{"compound": "monoclinic Sc3TlIn2Te6", "space_group": "C2/m", "method": "BEEF-vdW", "energy of mixing ΔE_mix (reference states: ScInTe2 and ScTlTe2, both in space group R-3m) [meV atom⁻¹]": 0.550}